When a crystalline Hf3ScN4 gate on a-Al2O3, with 7 interfacial O atoms per nm² is calculated with DFT (r2SCAN) (remark: a learned potential made the glass; this method failed its lab check), the effective work function is 4.810 eV. When YSi2(10-11) (P6/mmm) grown on ZnO(11-20) (P6_3mc) is calculated with r2SCAN+rVV10 (remark: this method failed a lab check: work of separation), the work of separation is 1.58 J/m². We ran r2SCAN+rVV10 with HSE06 band edges on the BaTe2(112) (I4/mcm)/Ba2NF(0001) (R-3m) heterojunction and found that its valence offset (film less substrate) is -0.11 eV and its conduction offset (film less substrate) is -0.87 eV. When HfRu(111) (Pm-3m) grown on La2GeI2(0001) (R-3m) is calculated with r2SCAN+rVV10, the shortest distance across is 2.87 Å and the interface dipole is -0.20 eV. When the BaHI(001) (P4/nmm)/GaN(110) (F-43m) heterojunction is calculated with r2SCAN+rVV10 with HSE06 band edges, the valence offset (film less substrate) is -0.01 eV and the conduction offset (film less substrate) is 0.48 eV. We ran dielectric-dependent PBE0 on a-Mg0.8Ba0.2O on a single-layer WS2 substrate (remark: a learned potential made the glass; this method failed its lab check) and found that its computed insulator gap is 5.392 eV. When MoTe2(001) (P2_1/m) grown on Zn2SnO4(101) (Imma) [spinel (111)] is calculated with r2SCAN+rVV10, the shortest distance across is 2.52 Å and the interface dipole is -0.27 eV. We ran HSE06 + spin-orbit coupling on the junction between ZnxCd1−xSe (x = 0.25) and GaP1−xSbx (x = 0.75) on a (110) InP substrate and found that its hole barrier from the first layer into the second is -1.328 eV, its computed first layer's gap is 1.509 eV and its computed second layer's gap is 0.861 eV. When the junction between Si and Ge on a (110) Si substrate is calculated with HSE06 + spin-orbit coupling, the electron barrier from the first layer into the second is 0.144 eV, the hole barrier from the first layer into the second is -1.094 eV, the computed first layer's gap is 1.123 eV and the computed second layer's gap is 0.173 eV. When the interface of Ge with Si is measured, the valence band offset is 0.78 eV (Ge's edge is the higher, unstrained, derived from SiGe alloys assuming core levels as reference, spatially resolved EELS). When the interface of Si with Ge is measured, the conduction band offset is 0.05 eV (in size, (001) face, Ge deposited by CVD on (001) Si, probably not pseudomorphic, reverse-bias capacitance). We ran r2SCAN+rVV10 with HSE06 band edges on InGaO3(0001) (P6_3/mmc) with an Au(111) (Fm-3m) overlayer (remark: this method failed a lab check: a barrier's change between two metals on one substrate) and found that its electron barrier is -0.09 eV and its hole barrier is 3.39 eV. We ran a dielectric-dependent hybrid + spin-orbit coupling on the junction between LaxY1−xScO3 (x = 0.5) and CaHfO3 on a (001) La0.5Y0.5ScO3 substrate and found that its hole barrier from the first layer into the second is 0.398 eV, its computed first layer's gap is 6.313 eV and its computed second layer's gap is 6.684 eV. When the junction between Zn0.375Cd0.625S0.4375Te0.5625 and Hg0.625Cd0.375S0.6875Te0.3125 on a (001) ZnTe substrate is calculated with HSE06 + spin-orbit coupling, the electron barrier from the first layer into the second is -1.033 eV, the hole barrier from the first layer into the second is -0.014 eV, the computed first layer's gap is 1.453 eV and the computed second layer's gap is 0.406 eV. When the Si(110) (Fd-3m)/ZnSnP2(110) (I-42d) heterojunction is calculated with r2SCAN+rVV10 with HSE06 band edges (remark: not checked against measurements), the valence offset (film less substrate) is 0.02 eV and the conduction offset (film less substrate) is -0.58 eV. We ran hybrid DFT (HSE06) on Se replacing As at the interface between In0.5Al0.5As and the In0.5Ga0.5As(001) substrate (areal density 1.44 × 10¹⁴ cm⁻²) and found that its energy relative to the main interface site (in place of As, in the interior of In0.5Ga0.5As) is -0.06 eV, its energy relative to the main interface site (in place of As, in the third atomic layer of In0.5Ga0.5As) is 0.00 eV, its energy relative to the main interface site (in place of As, in the first atomic layer of In0.5Ga0.5As) is 0.02 eV and its energy relative to the main interface site (in place of As, in the interior of In0.5Al0.5As) is 0.11 eV. We ran r2SCAN+rVV10 with HSE06 band edges on CaIn2P2(10-10) (P6_3/mmc) with a ZrTe3(001) (P2_1/m) overlayer (remark: this method failed a lab check: a barrier's change between two metals on one substrate) and found that its electron barrier is 1.52 eV and its hole barrier is -0.38 eV. We ran r2SCAN+rVV10 on F-43m AlSb(110) on Fd-3m Si(110) and found that its work of separation is 1.68 J/m², its shortest distance across is 2.40 Å and its interface dipole is -0.66 eV.